With HSE06, we obtain for rhombohedral Tl2AuSn3S8 in R3m, #160 a largest unsigned sphere-projected magnetic moment among gold sites of 0.22 Bohr magnetons and a largest unsigned sphere-projected magnetic moment among sulfur sites of 0.15 Bohr magnetons.

Calculations on trigonal PaZrI6 in P-31m, #162 with r²SCAN+rVV10 yield a magnetic moment per atom of 0.0 μB per atom.

With r²SCAN, we obtain for Mg2RhSi2 in P4/mbm an imaginary part of the interband dielectric function at 3 eV of 18 and an imaginary part of the interband dielectric function at 5 eV of 9.4.

Calculations on monoclinic Ba2SrNpO6 in P21/c, #14 with r²SCAN+U yield an energy above the hull (EAH) of 0.0 meV per atom and a theoretical density of 6.70 g cm⁻³.

Calculations on orthorhombic NaAmGeO4 in Pnma, #62 with r²SCAN yield a minimum germanium–oxygen bond distance d_min of 1.74 Å, a minimum americium–oxygen bond distance d_min of 2.26 Å and a minimum sodium–oxygen bond distance d_min of 2.41 Å.

Calculations on monoclinic Ba2CrO4 in P21/c, #14 with r²SCAN+U yield an average electron effective mass of 1.70 m_e.

Calculations on monoclinic RbLaPd2H6 in C2/c, #15 with r²SCAN yield an electron DOS effective mass of 2.7 m_e, a CB effective density of states at 300 K of 1.1e+20 per cm³, a ΔE to next CB of 0.17 eV, a hole eff. mass of 1.9 m_e, a DOS effective mass m*_DOS (holes) of 5.5 m_e and an effective DOS Nv (T = 300 K) of 3.3e+20 per cm³.

With r²SCAN+U, we obtain for rhombohedral MnSi(BO3)2 in R-3, #148 an atomic volume of 9 Å³/atom.

Calculations on trigonal NiPt2O6 in P-31m, #162 with r²SCAN+U yield an average partial charge on nickel by Bader partitioning of 1.43 e, an average partial charge on platinum by Bader partitioning of 1.80 e and an average partial charge on oxygen by Bader partitioning of -0.84 e.

With r²SCAN, we obtain for Ag5SbO4 in C2/m a C46 of -6.7 GPa.

With r²SCAN, we obtain for orthorhombic V2Si in Pnma, #62 a fractional change in magnetic moment per fractional change in volume of 12.3 and a bulk modulus of 140 GPa.

Calculations on tetragonal VNi5In in P4/mmm, #123 with r²SCAN yield a reflectance (λ = 450 nm) of 67 %, a reflectance (λ = 550 nm) of 70 %, a reflectance (λ = 633 nm) of 69 % and a reflectance (λ = 650 nm) of 68 %.

With r²SCAN, we obtain for Ta4Ir5 in I4/mmm a partial DOS of Ta 5d states at EF per eV and Ta atom of 0.80 and a partial DOS of Ir 5d states at EF per eV and Ir atom of 0.38.

With r²SCAN, we obtain for TaRu3 in P63/mmc a principal component of the electric field gradient at the tantalum site of -6.69 ×10²¹ V/m², a η of the EFG at Ta of 0.00, a magnitude of the Ta quadrupole coupling constant of 513 MHz, a max. NQR freq. (Ta) of 110 MHz, a principal component of the electric field gradient at the ruthenium site of 2.32 ×10²¹ V/m² and a η of the EFG at Ru of 0.46.

With r²SCAN, we obtain for tetragonal LaNi2BiAs in P4/nmm, #129 a 6s orbital population per Bi atom (occupied states) of 1.6, a DOS-weighted average of E − EF over occupied Bi 6s states of -11.59 eV, a 6p orbital population per Bi atom (occupied states) of 3.6, a DOS-weighted average of E − EF over occupied Bi 6p states of -3.49 eV, a 4s orbital population per As atom (occupied states) of 1.6 and a DOS-weighted average of E − EF over occupied As 4s states of -11.54 eV.

Calculations on LaNiZn2Al in Imm2 with r²SCAN yield a CIE L* of 78, a CIELAB a* of 1, a CIELAB b* of -2 and a C*ab of 2.

Calculations on triclinic Cr3Sb(PO4)6 in P1, #1 with r²SCAN+U yield an effective DOS Nv (T = 300 K) of 4.3e+20 per cm³, a ΔE to next VB (same spin) of 0.02 eV and an energy offset to the valence-band maximum of the other spin channel of 0.48 eV.

Calculations on monoclinic Ti4Rh2Pd3 in C2/m, #12 with r²SCAN yield a saturation magnetization of 0.13 T and a degree of spin polarisation at the Fermi energy of 21 %.

With r²SCAN+rVV10, we obtain for orthorhombic CsNaP3 in Fmmm, #69 an atomic volume of 28 Å³/atom.

Calculations on Ba5Au3 in C2/m with r²SCAN yield an average volume of barium atoms by Bader partitioning of 34.9 Å3 and an average volume of gold atoms by Bader partitioning of 46.4 Å3.

With r²SCAN, we obtain for Sc2W3O12 in P2/c a calculated Eg^dir of 3.79 eV and a calculated electronic band gap Eg with SOC included of 3.73 eV.

With r²SCAN, we obtain for tetragonal CaMg4Si3 in P4/mmm, #123 a density of states at the Fermi energy of 0.18 per eV per atom.

With r²SCAN, we obtain for LiGaS2 in Pna21 a principal component of the electric field gradient at the lithium site of 0.032 ×10²¹ V/m², a η of the EFG at Li of 0.59, a magnitude of the Li quadrupole coupling constant of 0.031 MHz, a max. NQR freq. (Li) of 0.017 MHz, a principal component of the electric field gradient at the gallium site of -0.52 ×10²¹ V/m² and a η of the EFG at Ga of 0.30.

With r²SCAN, we obtain for orthorhombic Pb4Zr2Sb2O13 in Imm2, #44 a minimum antimony–oxygen bond distance d_min of 1.97 Å, a minimum zirconium–oxygen bond distance d_min of 2.05 Å and a minimum lead–oxygen bond distance d_min of 2.30 Å.

Calculations on monoclinic C3H4FeO5 in Pc, #7 with HSE06 yield a calculated Eg^dir of 2.93 eV.

Calculations on orthorhombic Sr3In8Ga3 in Immm, #71 with r²SCAN yield a CIE L* of 85, a CIELAB a* of -2, a CIELAB b* of -2 and a C*ab of 3.

With HSE06, we obtain for orthorhombic MgP2 in Cmce, #64 a calculated Eg^dir of 1.30 eV and a calculated electronic band gap Eg with SOC included of 1.30 eV.

Calculations on Sc3Ni2Si4 in C2/m with r²SCAN yield a ρλ product along the least favorable axis of 39.9 ×10⁻¹⁶ Ω m².

Calculations on tetragonal PdPt4Au in P4/mmm, #123 with r²SCAN yield an average volume of palladium atoms by Bader partitioning of 13.9 Å3, an average volume of platinum atoms by Bader partitioning of 15.9 Å3 and an average volume of gold atoms by Bader partitioning of 16.2 Å3.

With r²SCAN shifted to the HSE06 gap, we obtain for tetragonal CsRb2Ga9 in I-4m2, #119 a n⊥c (λ = 589 nm) of 4.23 and a refractive index n in the crystallographic c direction at λ = 589 nm of 5.69.

With r²SCAN+U+rVV10, we obtain for trigonal Fr3NaMn2Cl8 in P-3m1, #164 a calculated Eg^dir of 4.55 eV and a calculated electronic band gap Eg with SOC included of 4.52 eV.

With r²SCAN, we obtain for monoclinic Na2Cu2CrS4 in Cm, #8 a calculated band gap of 0.0 eV.